Simulation summary

[HSE06 + spin-orbit coupling] Si0.0625Ge0.9375/Si0.8125Ge0.1875 on Si(001): conduction band lineup (Si0.8125Ge0.1875 measured from Si0.0625Ge0.9375) = -0.304 eV, valence band lineup (Si0.0625Ge0.9375 measured from Si0.8125Ge0.1875) = 0.786 eV, calculated bandgap of Si0.0625Ge0.9375 = 0.498 eV, calculated bandgap of Si0.8125Ge0.1875 = 0.980 eV
[r2SCAN+rVV10] Os(0001)/CdO(100) (remark: this method failed a lab check: work of separation): work of separation W_sep = 1.83 J m-2
[r2SCAN+rVV10] Ge(110)/LiRhO2(10-14): work of separation W_sep = 1.77 J m-2, shortest distance across the interface = 1.89 Å, interface dipole barrier = 0.405 eV
[r2SCAN+rVV10] HfSi(001)/bcc W(110), coincidence cell 3: work of separation W_sep = 4.26 J m-2, shortest distance across the interface = 2.51 Å, Φ(HfSi) − Φ(W) = -1.17 eV